Simulation summary

zirconium titanium telluride Zr3Ti3Te4 (No. 38), +1% axial strain in the [100] direction | r2SCAN+D3(BJ) (remark: without LO-TO splitting) | top optical phonon: 250 cm-1
aluminum gallium tin iodide AlGaSnI6 (No. 146), +1% [1-100] uniaxial strain, lateral dimensions fixed | PET-OMat-S+D3(BJ) (machine-learned potential) (remark: without LO-TO splitting) | top optical phonon: 365 cm-1